DFT results

Formula & Space group & Theory & Remark & Electron band mass [m₀] \\
\hline
PdBaF$_6$ & Fm$\bar{3}$m & DFT-r2SCAN & doubtful & 1.30 \\
Zn$_4$Cs$_2$Rb$_2$AsP$_3$ & Cm & DFT-PBEsol & doubtful & 0.37 \\
ScClIBr & C2 & rVV10 & doubtful & 1.51 \\
Al4PAsSb2 & I-42m & DFT-r2SCAN & - & 0.22 \\
CaSiN$_2$ & I$\bar{4}$2d & DFT-r2SCAN & - & 1.33 \\
MgAs2O6 & P-31m & DFT (LDA) & - & 0.33 \\
ZnSrSb & C2/m & DFT-r2SCAN & - & 0.36 \\
LaBiO2Se & P21/m & r2SCAN+D3(BJ) & - & 0.83 \\
NaTlInNbTe4 & I222 & TASK & doubtful & 0.91 \\
HfTi2C3 & P3m1 & DFT-r2SCAN & - & 0.56 \\
Al$_4$N$_3$P & Cm & HISS & - & 0.32 \\
Li2TlInI4 & P2/m & DFT-PBEsol & doubtful & 0.35 \\
AgYTe$_2$ & P$\bar{3}$m1 & DFT-r2SCAN & - & 0.55 \\
AlGaAu$_2$O$_4$ & P$\bar{6}$m2 & DFT-r2SCAN & - & 0.55 \\
HgPb$_4$SSe$_4$ & R3m & r2SCAN+SOC & - & 0.58 \\
CaCdC4N4S4 & C2 & AK13 & doubtful & 2.47 \\